First-principles data

ferroelectric NbLiO3, started as Cc; DFT-r2SCAN; total energy with respect to the R-3c structure -32.46 meV per atom